Calculated properties

r2SCAN meta-GGA predicts that rhombohedral Ti$_3$VMoC$_5$ [R3m] has a G of 215 GPa and a Young's modulus E of 518 GPa. HSE06 hybrid DFT gives La9Sc7O24 [P-1] a calculated band gap including spin-orbit coupling of 5.60 eV. r2SCAN meta-GGA gives the (021) alpha-PbO$_2$ surface [Pbcn] a specific surface energy of 1.0 J/m². r2SCAN+rVV10 gives orthorhombic BaLaThCu$_3$Sb$_4$ [I2$_1$2$_1$2$_1$] a G of 48 GPa and a Young's modulus E of 118 GPa. r2SCAN meta-GGA gives Mg13GeO12 [R-3m] a calculated E$_g$ of 0.0 eV. r2SCAN meta-GGA predicts that rhombohedral Sc$_2$HfB$_4$O [R$\bar{3}$m] has a magnetization M of 0.0 μB/atom. r2SCAN+D4 predicts that rhombohedral GeTe has a magnetization M of 0.0 μB/atom. r2SCAN+rVV10 gives monoclinic Rb$_2$SnTe$_4$ [P2$_1$/c] a density of 4.61 g/cm3 and a cohesive energy E$_c$ of 2.88 eV atom⁻¹. r2SCAN meta-GGA gives RhPO4 [Cmcm] a density of 5.15 g/cm3, an E$_{compound}$ − E$_{competing}$ phases of 11 meV/atom and a cohesive energy E$_c$ of 5.07 eV atom⁻¹. HSE06 hybrid DFT predicts that CaGeO3 wollastonite [P-1] has a calculated direct gap E$_g$^dir of 5.55 eV and a calculated band gap including spin-orbit coupling of 5.42 eV. G0W0@r2SCAN gives orthorhombic YCuSi$_2$ [Cmcm] (start: r²SCAN) a hot-electron lifetime at 2 eV (G0W0) of 13.2 fs, an inelastic mean free path (IMFP) of 2 eV electrons from G₀W₀ of 8.1 nm, a G0W0 hole lifetime at 2 eV of 15.1 fs, an inelastic mean free path (IMFP) of 2 eV holes from G₀W₀ of 8.3 nm and an inelastic mean free path (IMFP) of 5 eV electrons from G₀W₀ of 1.4 nm. r2SCAN meta-GGA predicts that orthorhombic Ti$_8$N$_7$ [Fmmm] has a bulk modulus of 263 GPa. HSE06+D3 gives rhombohedral TeS$_2$ [R$\bar{3}$m] a calculated direct gap E$_g$^dir of 0.79 eV, a calculated band gap including spin-orbit coupling of 0.62 eV, a density of 4.52 g/cm3 and an E$_{compound}$ − E$_{competing}$ phases of 140 meV/atom. r2SCAN meta-GGA predicts that the (20$\bar{1}$) monoclinic ScZr$_4$Os$_5$ surface [C2/m] has a specific surface energy of 2.8 J/m². perturbation theory (r2SCAN) gives orthorhombic PtGeTe [Pca2$_1$] (temperature: 600, bands: hse06, carriers: holes, doping: 19) a high-frequency dielectric constant ε$_∞$ used in the AMSET calculation of 25.2. an independent-particle absorption spectrum (r2SCAN+rVV10, shifted to G0W0's gap) gives GaCsSb4 [Pnma] (gap: G0W0, wavelength: 589, thickness: 30) a calculated absorption onset relative to the band gap of 0.27 eV, a refractive index n (λ = 589 nm) of 3.94 and a birefringence at 589 nm of 0.527. r2SCAN meta-GGA predicts that trigonal BaMgPdPtO$_6$ [P$\bar{3}$1m] has a bulk modulus of 97 GPa. r2SCAN meta-GGA predicts that hexagonal ScHf$_3$ [P6$_3$/mmc] has a transport spin polarisation P$_t$ (negative for minority spin) of 0.00 %, an ω$_p$,min over all directions of 3.08 eV, a largest plasma energy ħω_p along any direction of 3.31 eV, a ρ$_{0λ}$ of 19.3 10⁻¹⁶ Ω m², a ρ$_{0λ}$ along the optimal transport axis of 16.5 10⁻¹⁶ Ω m² and a ρλ along the worst axis of 21.1 10⁻¹⁶ Ω m². r2SCAN meta-GGA predicts that Gd2Si2O7 [C2/m] (temperature: 300) has a four-phonon (4ph) share of scattering among the phonons responsible for heat transport at 300 K from the Peierls–Boltzmann equation in r2SCAN of 16.3 % and a phonon mean free path at 50% cumulative lattice thermal conductivity at 300 K (BTE, r2SCAN) of 32.0 nm. r2SCAN+rVV10 gives the (110) orthorhombic ordered SbTe$_{0.5}$S$_{2.5}$ surface [Cmcm] (remark: perhaps lowered by a distortion) a specific surface energy of 0.1 J/m². r2SCAN+rVV10 gives Cs4Pd [I4/mmm] a magnetization M of 0.0 μB/atom. r2SCAN meta-GGA gives triclinic Fe$_2$CoP$_6$ [P$\bar{1}$] a G of 154 GPa and a Young's modulus E of 360 GPa. r2SCAN meta-GGA predicts that BaNiO3 (barium nickel trioxide) [#62] has a density of 6.12 g/cm3, an E$_{compound}$ − E$_{competing}$ phases of -106 meV/atom and a cohesive energy E$_c$ of 5.00 eV atom⁻¹. strained cells' stresses (r2SCAN) predicts that Ag2InGaTe2Se2 [C2] (temperature: 900, bands: hse06, carriers: holes, doping: 19) has a longitudinal (P-wave) modulus fed into AMSET of 67 GPa. HSE06 hybrid DFT predicts that monoclinic Tl$_4$In$_8$Sn$_3$Te$_{19}$ [C2] has a calculated E$_g$ of 1.0 eV. r2SCAN+U gives cubic Ra$_2$U$_2$O$_7$ [Fd$\bar{3}$m] a G of 55 GPa and a Young's modulus E of 143 GPa. r2SCAN meta-GGA predicts that trigonal YMnAsO$_6$ [P312] has an atomic volume of 11 Å^3/atom. DFT (PBEsol) predicts that Ag2BeSiO4 [I-4] has an atomic volume of 11 Å^3/atom. r2SCAN with the gap of HSE06, with independent particles predicts that monoclinic AlBO$_3$ [C2/c] has a largest principal value of the long-wavelength refractive index n$_∞$ of 1.69 and a single-oscillator energy E$_0$ of 16.0 eV. r2SCAN meta-GGA predicts that tetragonal Ta$_6$MnFe$_{17}$Ga$_8$ [I4mm] has a density of 10.49 g/cm3, an E$_{compound}$ − E$_{competing}$ phases of 73 meV/atom, a cohesive energy E$_c$ of 4.90 eV atom⁻¹ and a N(E$_F$) of 0.37 per eV per atom. r2SCAN meta-GGA gives hexagonal Na$_5$Ge$_3$ [P6$_3$/mcm] an atomic volume of 25 Å^3/atom. r2SCAN's bands fitted to HSE06's (with spin-orbit coupling) predicts that triclinic Pb$_5$Bi$_4$Sn$_2$Te$_{11}$Se$_2$ [P$\bar{1}$] (temperature: 600, bands: hse06, doping: 19) has a bandgap of the input band structure (HSE06 with spin-orbit coupling, negative if the bands overlap) of 0.30 eV.